{"formula": "AgPb2IO6", "sg": "Pa-3", "case": "gap: HSE06, wavelength: 193, period: 100, width: 30, height: 150", "xc": "r2SCAN+U with the gap of HSE06, with independent particles", "refractive index n of the film at 193 nm": 2.45, "optical constant k of the film at 193 nm": 0.93}
{"formula": "BiScCl6", "sg": "R3", "case": "gap: G0W0, wavelength: 193, period: 100, width: 30, height: 150", "xc": "r2SCAN with the gap of G0W0@r2SCAN, with independent particles", "refractive index n of the film at 193 nm": 2.56, "optical constant k of the film at 193 nm": 0.54}
{"formula": "Mg5ZrTa2N8", "sg": "P-1", "case": "gap: own, wavelength: 193, period: 100, width: 30, height: 150", "xc": "r2SCAN, with independent particles", "refractive index n of the film at 193 nm": 2.21, "optical constant k of the film at 193 nm": 1.01}
{"formula": "InGa3Al4I16", "sg": "P2", "case": "gap: HSE06, wavelength: 193, period: 100, width: 30, height: 150", "xc": "r2SCAN with the gap of HSE06, with independent particles", "refractive index n of the film at 193 nm": 2.11, "optical constant k of the film at 193 nm": 1.26}
{"formula": "BiPdSbO6", "sg": "P312", "case": "gap: HSE06, wavelength: 193, period: 100, width: 30, height: 150", "xc": "r2SCAN with the gap of HSE06, with independent particles", "refractive index n of the film at 193 nm": 2.02, "optical constant k of the film at 193 nm": 1.39}
{"formula": "Li3Se4", "sg": "C2", "case": "gap: own, wavelength: 193, period: 100, width: 30, height: 150", "xc": "r2SCAN+rVV10, with independent particles", "refractive index n of the film at 193 nm": 2.31, "optical constant k of the film at 193 nm": 1.33}
{"formula": "Sr4Mg3Zn5N8", "sg": "P3m1", "case": "gap: HSE06, wavelength: 193, period: 100, width: 30, height: 150", "xc": "r2SCAN with the gap of HSE06, with independent particles", "refractive index n of the film at 193 nm": 2.12, "optical constant k of the film at 193 nm": 1.16}
{"formula": "Ba4La4AlTi7O21N3", "sg": "P1", "case": "gap: HSE06, wavelength: 193, period: 100, width: 27, height: 150", "xc": "r2SCAN with the gap of HSE06, with independent particles", "refractive index n of the film at 193 nm": 2.20, "optical constant k of the film at 193 nm": 1.13}
{"formula": "Mg3AlN3", "sg": "R3m", "case": "gap: own, wavelength: 193, period: 100, width: 30, height: 150", "xc": "r2SCAN, with independent particles", "refractive index n of the film at 193 nm": 2.23, "optical constant k of the film at 193 nm": 1.04}
{"formula": "K2PdS2", "sg": "Immm", "case": "gap: HSE06, wavelength: 193, period: 100, width: 30, height: 150", "xc": "PBEsol with the gap of HSE06, with independent particles", "refractive index n of the film at 193 nm": 2.04, "optical constant k of the film at 193 nm": 1.18}
{"formula": "Na2ZrS3", "sg": "C2/m", "case": "gap: HSE06, wavelength: 193, period: 100, width: 30, height: 150", "xc": "r2SCAN with the gap of HSE06, with independent particles", "refractive index n of the film at 193 nm": 2.07, "optical constant k of the film at 193 nm": 1.85}
{"formula": "AlSnNbO6", "sg": "P42nm", "case": "gap: HSE06, wavelength: 193, period: 100, width: 30, height: 150", "xc": "r2SCAN with the gap of HSE06, with independent particles", "refractive index n of the film at 193 nm": 1.86, "optical constant k of the film at 193 nm": 1.30}
{"formula": "Ni2CrMoO8", "sg": "Amm2", "case": "gap: G0W0, wavelength: 193, period: 100, width: 30, height: 150", "xc": "r2SCAN with the gap of VASP's G0W0@r2SCAN, with independent particles", "refractive index n of the film at 193 nm": 2.19, "optical constant k of the film at 193 nm": 1.17}
{"formula": "CaAl2C2", "sg": "P-3m1", "case": "gap: G0W0, wavelength: 193, period: 100, width: 30, height: 150", "xc": "r2SCAN with the gap of G0W0@r2SCAN, with independent particles", "refractive index n of the film at 193 nm": 2.71, "optical constant k of the film at 193 nm": 1.39}
{"formula": "Li2Ba6AgRe3N12", "sg": "P2_1/m", "case": "gap: own, wavelength: 193, period: 100, width: 30, height: 150", "xc": "r2SCAN with the gap of VASP's r2SCAN, with independent particles", "refractive index n of the film at 193 nm": 2.19, "optical constant k of the film at 193 nm": 1.21}
{"formula": "KAgGeS3", "sg": "Pc", "case": "gap: HSE06, wavelength: 193, period: 100, width: 30, height: 150", "xc": "r2SCAN with the gap of HSE06, with independent particles", "refractive index n of the film at 193 nm": 2.33, "optical constant k of the film at 193 nm": 1.18}